First-principles data

gas-phase dissociative electron attachment e⁻ + Si(NHMe) → Si + NHMe⁻ | ωB97M-V//ωB97X-D3(BJ) (remark: not checked against measurements) | 0 K thermochemical limit for the reaction 3.80 eV
amorphous Ga-Zn oxide (Ga:Zn = 5:1), O atom (bonded to 2 Ga and 1 Zn at 1.85 to 2.08 Å), defect-free, quenched sample 2 | r2SCAN (remark: such values missed their lab check; a learned potential made the glass) | ¹⁷O quadrupole coupling constant (C_Q) 5.58 MHz | quadrupolar asymmetry 0.48
HfSiO₄ in the amorphous state, reaction Hf-O + HCl → Hf-Cl + H-O of one molecule with one Hf-O bond, at one 2.16 Å bond picked as typical, with the attacked Hf bonded to 7 O, and the leaving O to 1 Si and 2 Hf at angles of 91° and 137° to the bond | rev-vdW-DF2 on r²SCAN+rVV10 geometries (remark: barely checked against measurements; a learned potential made the glass; probably about 0.2 eV too low, to judge by coupled cluster on molecules; the search is unsure in glasses with a metal; the attacked bond doesn't fully break) | E_TS (vs. free gas + empty glass) 0.57 eV | reaction barrier measured from the molecule's most stable state beside the bond 0.41 eV
amorphous In-Ga-Zn oxide (In:Ga:Zn = 1:3:2), H atom (neighbours Ga at 1.60 Å (which has 3 O), Zn at 2.04 Å (5 O), Zn at 2.11 Å (4 O); nearest O at 2.48 and 2.58 Å; H at 2.25 Å) at an O vacancy holding two H (charge 0; as two H on metals; the missing O was bonded to 1 Ga and 3 Zn; nearest metals Ga at 1.8 Å, Zn at 2.0 Å, Zn at 2.2 Å, Zn at 2.2 Å and Ga at 3.0 Å) | LAK on r²SCAN geometries (remark: such values missed their lab check, which had only other elements; a learned potential made the glass) | C_Q (e²qQ/h) of ²H 0.064 MHz | quadrupolar asymmetry 0.45
TaN [P-62m], H migration by the interstitial mechanism | r²SCAN+rVV10 on rescaled r²SCAN geometries (remark: not checked against measurements) | migration energy E_m along [001] excluding zero-point energy 2.42 eV | energy barrier for [001] diffusion with zero-point vibrational energy from r2SCAN 2.39 eV
bare NiSi(010), in the setting Pnma, whose b is the shortest axis, surface Si atom (bonded to 6 Ni, and to Zr of the adsorbate; 1.4 Å below the adsorbate-free surface's top heavy atom) beside intact adsorbed ZrCl4, coverage 0.89 per nm² | RPBE ΔSCF on r²SCAN+rVV10 geometries (remark: its lab check passed, but had no case like this; the thin slab distorts; the surface is metastable, as it has a lower form; a bond of the surface opens) | Si 2p3/2 core-level binding energy relative to E_F (calibrated against one experimental peak) 99.51 eV | Si 2p3/2 BE shift from the substrate signal -0.16 eV
TiO₂ in the rutile structure with Al on 1 of the Ti sites and H on 1 of the interstitial sites in 8 formula units, lowest arrangement found, (110) film clamped to the lattice of IrO2, space group P1, the ideal rutile cell's axes a ≤ b | LDA (remark: the same calculation in PBEsol on the r2SCAN+rVV10 structure missed its lab check) | high-frequency dielectric constant along a 6.55 | high-frequency dielectric constant along b 6.67 | ε_∞ (E ∥ c) 6.93
Si nitride Si-N bond cleavage by NH₂O⁻ (Si(NHSiH₃)₃-NH₂ cluster, aqueous phase), 3 further explicit waters, etchant at 1 mol/L, associative path | r²SCAN-D4/SMD//B3LYP-D4 (remark: this method missed its lab check; the change with temperature is unreliable; a lower path may exist; ωB97M-V's Si-N barriers are far below those from measured etch rates) | log10 of the pseudo-first-order Eyring rate constant per bond in s⁻¹ at 80 °C and 1 mol/L etchant 1.8
AlIr [Pm-3m, No. 221], Sᵢ defect, under 1 bar of S2, if no compound forms | r²SCAN+rVV10 on rescaled r²SCAN geometries (remark: not checked against measurements; the real crystal is probably full of vacancies, unlike this ideal one; the small cell strains the interstitial, raising its energy) | log10 of the equilibrium concentration of dissolved S in atoms per host atom at 100 °C -88.3 | log10 of the equilibrium concentration of dissolved S in atoms per host atom at 400 °C -50.9 | log10 of the equilibrium concentration of dissolved S in atoms per host atom at 800 °C -33.5
addition MoO₂I₂(g) + SiH₄(g) → MoO(SiH₃)(OH)I₂(g) | ωB97X-D3(BJ) | ΔS_r(T = 298 K, P = 1 bar) -135.4 J/(mol K) | zero-point energy difference (products minus reactants) 13.8 kJ mol⁻¹
Ga₂O₃ in the amorphous state, Ga atom (bonded to 4 O; 3.45 Å from the defect) at an O vacancy holding one H (charge -1; as H on metal; the missing O was bonded to 3 Ga; nearest metals Ga at 1.5 Å, Ga at 1.7 Å, Ga at 2.2 Å, Ga at 2.9 Å and Ga at 3.4 Å) | r2SCAN (remark: such values missed their lab check; a learned potential made the glass; metals trap two of the electrons, and in HSE06 such forms are almost never as stable as charge +1; includes a lasting rearrangement of the glass) | ⁷¹Ga quadrupole coupling C_Q (eQV_zz/h) -22.5 MHz | quadrupolar asymmetry 0.12
wurtzite GaN with Li on 12.5% of the cation sites and Si on 25% of the cation sites, stress-free, one quasi-random Ga30Si12Li6N48 cell | PBEsol (remark: not checked against measurements) | longitudinal acoustic velocity along c (open circuit) 8.40 km/s